{"compound": "β-mercury sulfide", "method": "HSE06 with spin-orbit coupling", "linear coefficient of the conduction edge's spin splitting in HSE06 [eV Å]": 0.00, "share of Rashba's pattern in the conduction edge's spins in HSE06 [%]": 0.00, "valley splitting of the valence edge in HSE06 [meV]": 0.000, "excess of the least direct gap over the band gap with spin-orbit coupling in HSE06 [eV]": 0.00}